Crystal & Space group & Case & Functional & Remark & Result \\
\hline
Ru(0001) with a quarter monolayer of atomic oxygen adsorbed at hcp hollows in a (2×2) arrangement & - & C atom (bonded to 3 H and Zn; one of 2 alike) of intact adsorbed ZnMe2, coverage = 0.99/nm2 & r²SCAN+rVV10 & at best metastable, as a reacted form is lower & shortest C–H bond length 1.09 Å; C-H bond length (max) 1.12 Å; r(C-Zn) 1.95 Å; height above the topmost non-hydrogen atom of the adsorbate-free surface 1.8 Å \\
hexagonal gallium nitride & - & cadmium-calcium pair (CdGa–CaGa), energetically preferred configuration in each charge state & HSE06 & the spin is unsure; not checked against measurements & Fermi level above E$_V$ at which the stable charge state changes between 0 and -1, for a hydrostatic volume change of -1.5% 0.421 eV; Fermi level above E$_V$ at which the stable charge state changes between 0 and -1, for a hydrostatic volume change of +1.5% 0.431 eV; (0/-1) charge transition level above the VBM at -2% biaxial strain in the (001) plane 0.343 eV; (0/-1) charge transition level above the VBM at +2% biaxial strain in the (001) plane 0.377 eV; ε(0/-1) − E$_{VBM}$ for the lowest-energy orientation under [100] uniaxial stress at -1% strain 0.373 eV; ε(0/-1) − E$_{VBM}$ for the lowest-energy orientation under [100] uniaxial stress at +1% strain 0.406 eV \\
reaction Ni(CH2CHCH2)(Cp)* → Ni(CH2CHCH)(Cp)* + H* on Ni/Si-terminated NiSi(111) precovered with 1.9 (Cp) per nm² & - & periodic surface cell of 1.54 square nanometres & harmonic transition-state theory on RPBE//rev-vdW-DF2 & may be too fast, as any rise to the separated fragments isn't counted & log10 k$_f$(200 °C) in s⁻¹ 4.5; log10 k$_f$(300 °C) in s⁻¹ 6.0; log10 k$_f$(400 °C) in s⁻¹ 7.1; log10 of the unblocked reaction probability per gas-surface encounter at 300 °C (no blocking by the layer) -11.4 \\
interstitial H near the interface of HfO2 on In-terminated InP(001) & - & 0.5 Å into the amorphous HfO2 from interface 2, the lower cation-terminated (001) face of InP against HfO2, bonded to 1 H at charge +1, bonded to 1 Hf + 1 In at charge -1 & HSE06 & one site in one model & total spin magnetisation in charge state -1 0.00 μ_B; H–In bond length, the shortest bond of the H atom, in charge state -1 1.771 Å; intrinsic atomic orbital (IAO) partial charge of H in charge state -1 -0.22 e \\
initially clean Si(100)-p(2×2) buckled-dimer surface with Cl at a coverage of 10.2 × 10¹⁴ cm⁻² & - & one impact of a neutral 15 eV Ar atom, θ$_i$ = 0°, aim point 0.1 Å off the centre of the largest gap between the top atoms, impact parameters 0.29 Å to Cl (1.1 Å below the top) and 0.60 Å to Si (3.0 Å below the top), T = 0 K, depth zero at the host's topmost atom and positive inward & r²SCAN molecular dynamics & one trajectory, not a mean & projectile depth at 89.6 fs -0.49 Å; projectile depth at 128.6 fs -0.82 Å; projectile depth at 206.6 fs -1.67 Å; projectile depth at 284.6 fs -2.54 Å; projectile depth at 323.6 fs -2.99 Å; projectile depth at 407.6 fs -3.99 Å \\
C on O's site near the interface of amorphous Al2O3 on amorphous InGaZn4O7 & - & 0.3 Å into the amorphous Al2O3 from interface 1 & TASK & one site in one model; includes a wider rearrangement of the stack; its depth differs with its charge; the same calculation in HSE06 missed its lab check & (+6/+4) charge transition level above the VBM of amorphous InGaZn$_4$O$_7$ 0.96 eV \\
4H-silicon carbide & - & chlorine-boron pair (ClC–BC), 4H polytype, charge +1, spin 1/2, on the hexagonal site of C and the quasi-cubic site of C, about Cs symmetry, nucleus: B with 4 Si at 1.85 to 1.94 Å, part of the defect, 5.39 Å from the atom with the most spin & HSE06 & - & ¹¹B quadrupolar coupling constant C$_Q$ -0.44 MHz; asymmetry parameter η 0.16; spin-up minus spin-down electron count in the atom's Voronoi cell 0.001 electrons \\
monoclinic ScAl$_7$N$_8$ & Cm, no. 8 & palladium interstitial (Pd$_{\mathrm{i}}$), ordered alloy, at the chemical-potential limit that minimizes the defect formation energy, μ_Pd = -0.13 eV referenced to the element & r²SCAN with HSE06 band edges & a lower state may be missing; the host itself is unstable; the chemical potentials are unsure; not checked against measurements & formation energy at the VBM for charge state +1 3.36 eV \\
W & Im-3m & free-standing 1.12 nm thick (110) film, 5 atomic layers, with 7 F atoms/nm² adsorbed in an ordered layer on the top face, 300 K, current along [001] & PBEsol on rescaled r²SCAN geometries & not checked against measurements & G$_{ball}$/W 14.3 G₀/nm; Sharvin conductance per unit cross section G$_{Sh}$/A 0.994 ×10¹⁵ S/m²; ballistic conductance per unit area normalised by its bulk value 1.00; bulk-normalized conductivity (CRTA, same τ as bulk) 0.775; G$_{bal}$/G$_{bal}$,clean along the same crystal direction 0.775 \\
oxidation by aqueous peracetic acid (PAA) of the Ge–Ge bond in germanium modeled as a GeH$_2$(GeH$_3$)–GeH$_3$ cluster & - & oxidation in a single elementary step, 1 molar etchant, 3 more waters included explicitly & r²SCAN-D4/SMD//B3LYP-D4 & this method missed its lab check; the change with temperature is unreliable; ωB97M-V's barriers for Ge and SiGe are far above those from measured etch rates & log10(k$_{Eyring}$/s⁻¹) per bond at 80 °C with 1 mol/L etchant -1.3 \\
added fluorine atom in amorphous W$_{36}$Si$_{14}$N$_{50}$ & - & without quantum tunnelling, averaged across cells & PBEsol + harmonic transition-state theory on rescaled r²SCAN geometries and vibrations & not checked against measurements; the glass itself settled at a site, which makes this unsure; a most stable site has a host atom moved to another place, and a lower one may have been missed; a cell of the glass isn't fully settled; the settled glass's own saddles weren't calculated, which makes the barrier unsure; an unconverged hop may be higher; for H in metallic glasses such barriers are mostly above the measured ones; a learned potential made the glass; may be off by several orders of magnitude & log₁₀ D (D in m²/s) at 25 °C -62.9; log₁₀ D (D in m²/s) at 100 °C -51.6; log₁₀ D (D in m²/s) at 400 °C -31.6 \\
SiO$_2$ on Si$_{0.75}$Ge$_{0.25}$(001) pseudomorphic to Si & - & Si atom (bonded to 2 Si at 2.34 to 2.36 Å and 1 Ge at 2.49 Å; 2.1 Å from the defect's centre; 7.8 Å into the Si0.75Ge0.25 from the interface) at a Si vacancy (charge -1; spin moment 1 μB; 8.9 Å into the Si0.75Ge0.25 from the interface) in a stack & r²SCAN ΔSCF on HSE06 geometries & atoms' shifts narrowly missed their lab check; one small model of the interface; the alloy is an ordered stand-in; the mean of any spin-split line; the frozen core made Si's shifts 12% too large in test molecules & Si 2p core-level shift relative to the same atom in the defect-free structure -0.62 eV \\
gas-phase protolysis Ru(C2H5)Cp(CO)2 + H2O2 → Ru(OOH)Cp(CO)2 + C2H6 & - & - & transition-state theory with Eckart tunneling on PW6B95-D3(BJ)//ωB97X-D3(BJ) & the same calculation in ωB97M-V missed its lab check on rates & decadic logarithm of the reaction rate constant in cm³ per molecule per second at 100 °C in the high-pressure limit -36.5; decadic logarithm of the reaction rate constant in cm³ per molecule per second at 200 °C in the high-pressure limit -31.8; decadic logarithm of the reaction rate constant in cm³ per molecule per second at 300 °C in the high-pressure limit -28.7; decadic logarithm of the reaction rate constant in cm³ per molecule per second at 400 °C in the high-pressure limit -26.5 \\
MoO$_2$Cl$_2$_ads + H_ads → MoO$_2$Cl_ads + HCl_ads on the Si-terminated tetragonal MoSi$_2$(112) surface pre-covered by 7.3 hydrogen atoms per square nanometre & - & periodic surface cell of 1.24 square nanometres & r²SCAN+rVV10//rev-vdW-DF2 & the same calculation in rev-vdW-DF2 missed its lab check on clean surfaces' barriers; the surface itself rearranges; the layer rearranges into a higher form than its reference, and a lower one may exist; an adsorbed state may be short-lived; it may split as it lands; the barrier may be far too high, as the path may not begin at the reactant's lowest pose & activation barrier from reactants adsorbed at infinite separation 3.19 eV \\
Hf & P63/mmc & Ni migration by the vacancy mechanism, on Hf's site, paired with a vacancy of Hf & PBEsol on r²SCAN geometries & the same calculation in r2SCAN missed its lab check on differences between solutes & diffusion activation energy at the equilibrium vacancy concentration 2.97 eV; activation energy of diffusion at a fixed vacancy concentration 0.62 eV \\
reaction ZrCl4* + Al* → ZrCl3* + AlCl* on Al-terminated D023-ZrAl3(110) & - & - & harmonic transition-state theory on r²SCAN+rVV10//rev-vdW-DF2 & the same calculation in rev-vdW-DF2 missed its lab check on barriers; the saddle is only one stage's, and another may be higher; the barrier may be too low, as DFT didn't follow the whole path; DFT didn't follow the whole path & log10 of the forward rate constant in s⁻¹ at 200 °C, per site at unit coverages 0.4; log10 of the forward rate constant in s⁻¹ at 300 °C, per site at unit coverages 2.6; log10 of the forward rate constant in s⁻¹ at 400 °C, per site at unit coverages 4.1; log10(k$_{rev}$/s⁻¹) at 300 °C, per site at unit coverages 8.8 \\
tetragonal MgZnSe$_2$ & P$\bar{4}$m2, no. 115 & aluminum interstitial (Al$_{\mathrm{i}}$), alloy with ordered site occupancies & DD-RSH-CAM & a lower state may be missing; a charge may not be stable; this method missed its lab check & ε(1+/0) − E$_v$ 3.21 eV; donor ionization energy (1+/0) 0.54 eV; acceptor ionization energy (0/1-) 3.31 eV; E$_c$ − ε(0/1-) 0.44 eV \\
tetragonal P42/nmc HfO$_2$ with Tb substituting 6.25% of the cation sites and charge-compensating vacancies on 1.56% of the O sites & - & unstressed, disorder represented by a single Hf$_{30}$Tb$_2$O$_{63}$ quasirandom cell & HSE06 & not checked against measurements; the tetragonal cell is distorted, and is tetragonal only on average; 4f levels left out & computed energy band gap (counting any defect levels) 6.08 eV \\
elementary step CH$_2$C(C)C(C)CH$_2$* → 2CH$_2$CC* on RuAl(110) (Al/Ru-terminated) & - & - & harmonic transition-state theory on r²SCAN+rVV10//rev-vdW-DF2 & the same calculation in rev-vdW-DF2 missed its lab check on barriers; the slab's lower magnetic state isn't used & log10 k$_f$(200 °C) in s⁻¹ 3.4; log10 k$_f$(300 °C) in s⁻¹ 5.3; log10 k$_f$(400 °C) in s⁻¹ 6.6; log10(k$_{rev}$/s⁻¹) at 300 °C, per site at unit coverages 8.0 \\
bare NiAl(110) & - & ordered monolayer of the carboxylic acid C11H5F17O2 (R-COOH → RCOO* + ½ H2, R = 1H,1H,2H,2H-perfluorodecyl), 2.47 molecules per nm², 2 per cell & BEEF-vdW on rev-vdW-DF2 geometries & this kind of calculation missed its lab check; such changes were mostly too negative & work function difference (coated minus uncoated) -0.18 eV \\
diamond-cubic germanium & - & indium-carbon pair (InGe–CGe), energetically preferred configuration in each charge state & HSE06 & - & formation energy relative to the unstrained crystal at -1.5% hydrostatic volume strain, charge -1, Fermi energy at the valence band edge -118 meV; formation energy relative to the unstrained crystal at +1.5% hydrostatic volume strain, charge -1, Fermi energy at the valence band edge 112 meV; change in defect formation energy at -2% biaxial strain in the (001) plane, most favorable orientation, charge state -1, Fermi level at the VBM -316 meV; change in defect formation energy at +2% biaxial strain in the (001) plane, most favorable orientation, charge state -1, Fermi level at the VBM 6 meV; strain-induced shift in formation energy for the lowest-energy defect orientation, uniaxial stress along [110], -1% strain, q = -1, E$_F$ = E$_{VBM}$ -126 meV; strain-induced shift in formation energy for the lowest-energy defect orientation, uniaxial stress along [110], +1% strain, q = -1, E$_F$ = E$_{VBM}$ -3 meV \\
first transition state in the aqueous cleavage of the Si-Si bond of SiH3-SiH3 (a cluster model of silicon) by OH⁻ & - & no further explicit waters, etchant at 1 mol/L, associative path; at this point: Si-O forms & B3LYP-D4/C-PCM & the vibrations don't confirm a saddle & Si–Si distance to the leaving group 2.334 Å; imag. freq. (abs. value) 22 cm^-1; length of the forming Si–O bond 2.924 Å; forming bond–leaving group bond angle 68 degrees \\
hydroxylated α-Al$_2$O$_3$(0001) with 15.3 bridging OH per nm² & - & recoil ejection of H from the surface, T = 0 K, cell area A = 1.37 nm², E$_{recoil}$ = 5.321 eV, outward and ⊥ surface, outermost H bound to 1 surface O, single trajectory & r²SCAN molecular dynamics & - & elevation of H relative to its starting height at an elapsed time of 1.87 fs 0.53 Å; elevation of H relative to its starting height at an elapsed time of 4.96 fs 1.03 Å; elevation of H relative to its starting height at an elapsed time of 10.49 fs 1.52 Å; elevation of H relative to its starting height at an elapsed time of 17.9 fs 2.01 Å; elevation of H relative to its starting height at an elapsed time of 26.05 fs 2.51 Å \\
amorphous indium germanium oxide (In:Ge = 5:1 in atomic ratio) with interstitial hydrogen & - & simulation cell of 155 atoms, sample ID 5, Fermi level at the conduction band bottom, energies vs. ½H$_2$ & HISS & a learned potential made the glass; the activation energy is too high, to judge by measurements on In-Ga-Zn oxides & formation plus migration energy for long-range diffusion, from the lowest-energy site, charge state +1 0.09 eV \\
the reaction Rh(CH2CHCHCH2)(Cp)* → Rh(CH2CHCCH2)(Cp)* + H* on Rh(111) precovered with 5.7 NH per nm² & - & 1.57 nm² cell & r²SCAN+rVV10//rev-vdW-DF2 & the same calculation in rev-vdW-DF2 missed its lab check on clean surfaces' barriers; the slab's lower magnetic state isn't used & saddle-point energy with respect to the gaseous reactant -0.24 eV; transition-state destabilisation relative to the clean surface, both energies referenced to the gas (positive = less stable) 2.44 eV \\
(111)-oriented bixbyite Y$_2$O$_3$ fluorinated to 3.1 bridging F per nm² and then covered with 2.1 adsorbed HF per nm² & - & removal of one surface atom as YF3(g), in-plane supercell area: 1.94 nm2 & r²SCAN+rVV10 & not checked against measurements; an upper bound & lowest removal energy found among the sites, with any ligands supplied by the surface 8.11 eV \\
hexagonal NbSi$_2$ (niobium disilicide) & P6$_2$22, no. 180 & manganese impurity atoms dissolved, Δμ$_i$ ≤ 0 and vacancy E$_f$ ≥ 0 as the only bounds on the rich limits, no limits from other compounds & PBEsol on r²SCAN geometries & the same calculation in r2SCAN missed its lab check; this route is in doubt & equilibrium E$_a$ for Nb-vacancy-assisted diffusion from the ground-state site, Nb-rich 9.17 eV; equilibrium activation energy Q for diffusion via Nb vacancies in the Si-rich limit, measured from its lowest-energy site 6.49 eV \\
MoF$_6$/aminated m-HfO$_2$(001) (3.8 μ-NH$_2$ and 3.8 μ-OH per nm²) & - & not dissociated, surface concentration 0.95E14 cm-2 & r²SCAN+rVV10 & the surface is metastable, as it has a lower form; at best metastable, as a reacted form is lower in r2SCAN+rVV10 & total Bader charge summed over the adsorbate atoms, net of nuclear charge -0.53 e; vacuum-level change caused by the adsorbate 1.21 eV \\
the reaction 2 Ni(iPr-dad)2(g) + 9/2 [AlH(CH3)2]2(g) → Ni2Al3(s) + 6 AlH2(CH3)(g) + 12 CH3CCH(g) + 8 HCN(g) + 41/2 H2(g) & - & iPr-dad: 1,4-diisopropyl-1,4-diazabutadiene & RPBE//rev-vdW-DF2 & this method missed its lab check, putting depositions too far uphill & ΔE$_{elec}$ of reaction 42.31 eV; Gibbs reaction energy at 200 °C, all gases at 1 bar each 8.05 eV; Gibbs reaction energy at 300 °C, all gases at 1 bar each 2.20 eV; Gibbs reaction energy at 400 °C, all gases at 1 bar each -3.66 eV \\
amorphous In-Ga-Zn oxide (In:Ga:Zn = 3:1:2) & - & O atom (bonded to 1 In and 2 Ga; 3.21 Å from the defect) at interstitial H (charge -1; as a hydroxyl; nearest metals Ga at 2.6 Å, In at 2.7 Å, In at 2.7 Å, Zn at 2.8 Å and Zn at 2.8 Å) & r²SCAN & such values missed their lab check; a learned potential made the glass; metals trap two of the electrons, and in HSE06 such forms are almost never as stable as charge +1; includes a lasting rearrangement of the glass & ¹⁷O QCC (C_Q) 5.51 MHz; electric field gradient asymmetry parameter 0.38 \\
the reaction SiH3Cl* → SiH3* + Cl* on Si-terminated TaSi2(10-12) precovered with 3.9 N(CH3)2 per nm² & - & 1.53 nm² cell & rev-vdW-DF2 & this method missed its lab check on clean surfaces' barriers; the layer rearranges into a higher form than its reference, and a lower one may exist & saddle-point energy with respect to the gaseous reactant 0.64 eV \\
β-Si$_3$N$_4$(0001) with 6.0 NH$_2$ and 6.0 NH per nm² after 6.0 NH$_2$ per nm² were exchanged for Cl & - & one impact of a neutral 50 eV Ar atom, incident along the surface normal, aim point 0.1 Å from the topmost Si, trajectory 1.00 Å from Cl (1.7 Å above the top) and 0.10 Å from Si (0.1 Å below the top), T = 0 K, depth measured down from the topmost host atom (negative above) & r²SCAN molecular dynamics & one trajectory, not a mean & projectile depth at 0.8 fs -5.25 Å; projectile depth at 5 fs -4.60 Å; projectile depth at 9.2 fs -3.96 Å; projectile depth at 13.4 fs -3.32 Å; projectile depth at 18.8 fs -2.62 Å; projectile depth at 25.3 fs -2.01 Å \\